Simulation summary

## SrAu2SnSe4 in I222
PBEsol results
volume: 27.0 Å³/atom

## TaPt2Se3Te3 in P3m1
HSE06+D3(BJ) results
N(E) within ~0.2 eV of EF: 0.304 states/eV per atom

## CdSnSSe in Pmm2, at 4 GPa
r²SCAN+rVV10 results
volume: 22.1 Å³/atom

## zinc-blende CoN
PBEsol results
power reflection coefficient at 589 nm: 67.85 %
Im(ñ) at 589 nm: 4.274
index of refraction at 193 nm: 1.214